DFT results

1. orthorhombic antipolar Hf$_{0.5}$Zr$_{0.5}$O$_2$ (space group No. 61, Pbca) containing yttrium on 6.25% and tantalum on 6.25% of its cation sites, relaxed lattice parameters and positions (zero stress), one Hf$_{14}$Zr$_{14}$Y$_2$Ta$_2$O$_{64}$ SQS, no configurational averaging: r2SCAN+rVV10 average AIM (Bader) charge of Y 2.25 e, average AIM (Bader) charge of Hf 2.73 e, average AIM (Bader) charge of Zr 2.69 e, average AIM (Bader) charge of Ta 3.04 e, average AIM (Bader) charge of O -1.35 e
2. bare Cu(111) surface, reaction [C2H3O2]* + HfCp2Cl2 → Cl* + [C2H3O2]Hf(C5H5)2Cl* (HfCp2Cl2 = dichlorobis(cyclopentadienyl)hafnium) at a full inhibitor layer of acetic acid (bound by AcOH → C2H3O2* + ½ H2; 6.7 per nm²), lateral cell area 1.48 nm², under 10 Pa of gas: transition-state theory on optB88-vdW//r2SCAN+rVV10 (remark: not checked against measurements; a higher saddle may lie on the way; a surface atom is drawn up, over an unknown barrier; an unconfirmed saddle; with estimated vibrations) Arrhenius parameter E$_a$ for the rate constant from the adsorbed state at 250 °C 0.96 eV, common logarithm of the forward reaction rate coefficient (per second, from the adsorbed state) at 250 °C 3.4, log10(k_−1/s⁻¹) for the reverse step at 250 °C 11.3, log10 of the forward turnover frequency in s⁻¹ at 250 °C, neglecting the reverse reaction -5.9
3. gas-phase oxidative addition Ru(cymene) + H2 → RuH2(cymene), cymene: p-cymene: collision theory for hard spheres 5 Å across (remark: not checked against measurements; no saddle was found, and the real rate may be far lower; needs a change of spin, so may be far slower; may be far slower at low pressure) upper bound on log10(k$_∞$/cm³ molecule⁻¹ s⁻¹) on the singlet surface at 100 °C -8.8, upper bound on log10(k$_∞$/cm³ molecule⁻¹ s⁻¹) on the singlet surface at 200 °C -8.8, upper bound on log10(k$_∞$/cm³ molecule⁻¹ s⁻¹) on the singlet surface at 300 °C -8.7, upper bound on log10(k$_∞$/cm³ molecule⁻¹ s⁻¹) on the singlet surface at 400 °C -8.7
4. α-cristobalite SiO2(101) with 4.9 single silanols per nm², band of the antisymmetric C-H stretch of CH2 bonded to C and Si (mixed with the antisymmetric C-H stretch of CH2 bonded to two C; one mode per cell) at the reacting site after the step O-H* + Si(nPr)Cl3 → O-Si(nPr)Cl2* + HCl, 1.6 nm² cell: PBEsol (remark: not checked against measurements; the product may have lower forms; rough, from few k-points) IR band intensity per simulation cell (sum over both field directions parallel to the surface) 1.0 km/mol
5. Nb + Cd system (two neutral atoms in free space), lowest electronic state found, interaction energy divided by the bare nuclear Coulomb repulsion: scalar-relativistic r2SCAN (remark: not checked against measurements) Coulomb screening function at an internuclear distance of 2.2 Å 0.000102, Coulomb screening function at an internuclear distance of 2.4 Å 1.67e-05, Coulomb screening function at an internuclear distance of 2.6 Å -2.59e-05, Coulomb screening function at an internuclear distance of 2.8 Å -4.52e-05
6. carbon-depositing step COH* → OH* + C* on silicon-terminated Mo$_3$Si(110): rev-vdW-DF2 (remark: this method missed its lab check) activation energy (E$_a$) relative to the adsorbed reactant state 0.80 eV
7. amorphous InGaZnO_x (In/Ga/Zn molar ratio 3/1/1), O atom (neighbours Ga at 1.82 Å (which has 5 O), In at 2.04 Å (5 O), In at 2.12 Å (6 O); 2.85 Å from the defect) at interstitial H (charge -1; as H on metal; nearest metals In at 2.0 Å, In at 2.0 Å, In at 2.8 Å, In at 2.9 Å and In at 3.0 Å): r2SCAN (remark: such values missed their lab check; a learned potential made the glass; usually not the lowest form at this charge; includes a lasting rearrangement of the glass; the sign means little, as η is near 1) ¹⁷O C_Q 4.59 MHz, EFG tensor asymmetry 0.91
8. the gas-phase dissociative ionization e⁻ + TaCl3(OEt) → TaCl3 + OEt⁺ (rearranged) + 2 e⁻: r2SCAN-D4//ωB97X-D3(BJ) (remark: not checked against measurements; a ground state's spin is unsure) thermochemical threshold E$_{th}$(0 K) 10.88 eV
9. Ge in place of one Ni atom in the top plane of the ferromagnetic Ni(111) surface: BEEF-vdW on rescaled rev-vdW-DF2 geometries (remark: the same calculation in rev-vdW-DF2 missed its lab check on pure metals) Ge-on-Ni substitutional formation energy E$_{form}$ with chemical potentials from the elemental solids (Ni ferromagnetic) -1.47 eV, segregation energy E$_{seg}$ with respect to the same type of site at a depth of 4.0 Å (negative if this site is favoured) -0.70 eV
10. pristine Ru(0001), surface Ru atom (bonded to H and 9 Ru; level with the adsorbate-free surface's top heavy atom; one of 2 alike) beside reacted B2H6 (split into B2H5 (on Ru) and H (on Ru)), areal coverage of 0.99 per square nanometer: r2SCAN ΔSCF on r2SCAN+rVV10 geometries (remark: its lab check passed, but had no case like this; other products may be lower) Ru 3d5/2 BE (vs. E$_F$, one-point calibration to experiment) 279.62 eV, Ru 3d5/2 CLS relative to the substrate component -0.37 eV, Ru 3d5/2 CLS in the initial-state approximation, relative to the substrate peak -0.29 eV, relaxation contribution to the Ru 3d5/2 chemical shift with respect to the substrate peak -0.08 eV
11. (0001) surface of rhenium carrying 1.0 Cl per nm² on the terrace, etch step *ReCl2 + *Cl → ReCl3(g) (the Re is an adatom, and takes Cl from the terrace), 1.05 nm² slab cell: r2SCAN+rVV10 (remark: not checked against measurements; the open-shell product is less sure) E$_{rxn}$ to the isolated products 6.54 eV, reaction energy of the product desorption step 5.49 eV
12. diamond cubic Si (space group Fd-3m, cubic), $\mathrm{Cu_{Si}}$, charge -2, spin 1/2, about Cs symmetry, nucleus: Si with 1 Cu at 2.27 Å and 3 Si at 2.33 to 2.37 Å, 3.61 Å from the atom with the most spin, mean of 2 alike: HSE06 integrated spin magnetization in the atom's Voronoi volume 0.070 electrons, local s-channel spin population (PAW-sphere projection) 0.006 electrons, p-projected spin magnetization within the atom's PAW sphere 0.023 electrons, d-orbital spin population in the atom's PAW sphere 0.002 electrons
13. the gas-phase reaction SiF3(StBu) → SiF3(SH) + Me2C=CH2: PBE0-D3(BJ) (remark: not checked against measurements) enthalpy change of the reaction at 298 K 86.3 kJ mol⁻¹, reaction entropy ΔS$_r$ (298 K, 1 bar) 186 J/(mol K)
14. clean α-Al$_2$O$_3$(0001), C atom (in C2H6N; bonded to 3 H and N; one of 2 alike) of reacted SiMe2(NMe2)2 (split into C4H12NSi (on Al and O) and C2H6N (on Al)), areal coverage of 0.73 per square nanometer: r2SCAN ΔSCF on r2SCAN+rVV10 geometries (remark: its lab check passed, but had no case like this; other products may be lower) BE(C 1s) relative to E$_{vac}$ of the surface prior to adsorption (single-line experimental calibration) 289.87 eV
15. gaseous SiMe3(CH2tBu), name: trimethyl(neopentyl)silane: PBE0-D3(BJ)//ωB97X-D3(BJ) (remark: not checked against measurements) ionization energy without geometry relaxation 9.41 eV, IE_ad 8.50 eV
16. the aqueous reaction H2O + Ge(OH)3(OGeH3) → GeH3(OH) + Ge(OH)4, undissociated molecules at 1 mol/L in pure water, no explicit solvent: LC-ωPBE-D3(BJ)/SMD//B3LYP-D4 (remark: checked against only a few measurements) ΔG at 25 °C -0.4 kJ mol⁻¹
17. F-for-O substitution in amorphous In-Zn oxide with 2 In to every 1 Zn, O site, host d(O–In) = 2.13, 2.17, 2.18, 2.24 Å, E$_F$ = E$_{CBM}$, μ = ½E(F$_2$) and ½E(O$_2$): HISS (remark: a learned potential made the glass; not checked against measurements; one site in one model; includes a lasting rearrangement of the glass) formation energy in charge state -1 1.32 eV
18. monoclinic (P21/c) Hf0.5Zr0.5O2 with In on 12.5% of the cation sites and Nb on 12.5% of the cation sites, stress-free, one quasi-random Hf12Zr12In4Nb4O64 cell: r2SCAN+rVV10 (remark: not checked against measurements) relative energy with respect to the ferroelectric Pca2_1 phase -26.3 meV per formula unit
19. Si + Rh system (two neutral atoms in free space), zero of energy at infinitely separated atoms, lowest electronic state obtained: scalar-relativistic LDA (remark: not checked against measurements) V(r = 0.5 Å) 1170.9 eV, V(r = 0.6 Å) 666.3 eV, V(r = 0.7 Å) 402.4 eV, V(r = 0.8 Å) 249.9 eV, V(r = 0.9 Å) 154.8 eV, V(r = 1 Å) 93.15 eV
20. reaction Mo((CH3)3CN)(N(CH3)2)* → Mo((CH3)3CN)* + N(CH3)2* on Mo(111): RPBE//rev-vdW-DF2 activation energy (E$_a$) relative to the adsorbed reactant state 0.69 eV
21. gaseous RuMeCl2, name: dichloro(methyl)ruthenium: ωB97M-V//ωB97X-D3(BJ) (remark: a ground state's spin is unsure) energy change on structural relaxation of the cation after vertical ionization -0.16 eV
22. clean amorphous InGaZnO$_4$, surface Zn atom (bonded to 4 O; 1.7 Å below the adsorbate-free surface's top heavy atom) beside reacted ZnMe2 (split into CH3Zn (on O) and CH3 (on In)), areal coverage of 0.86 per square nanometer: r2SCAN on r2SCAN+rVV10 geometries (remark: one small patch, and a learned potential made the glass; other products may be lower) atoms-in-molecules (AIM) charge on Zn in the ground state 1.29 e, Bader charge of Zn with the core hole (hole charge included) 1.87 e
23. monoclinic HfO$_2$, $\mathrm{Be_{Hf}}$, spin state with total moment 0 μB for defect charge 0 and 1 μB for defect charge -1, metastable form of the defect at charge -1: HISS (remark: it has rearranged away from the named sites; the same atoms are lower as another defect; a lower electronic state was found; one charge is never the lowest (negative U); one vibration describes it poorly; such values missed their lab check) Huang–Rhys factor in charge state 0, starting from the geometry of charge state -1 40, 1D effective phonon energy ħΩ, charge 0, 0/-1 CCD 97 meV, Huang–Rhys factor in charge state -1, starting from the geometry of charge state 0 130, 1D effective phonon energy ħΩ, charge -1, 0/-1 CCD 33 meV
24. gas-phase reaction Bi(nPr)Cl2 → BiCl2 + nPr: CCSD(T)//PBE0-D3(BJ) (remark: not checked against measurements) bond dissociation enthalpy at 298 K 208.7 kJ mol⁻¹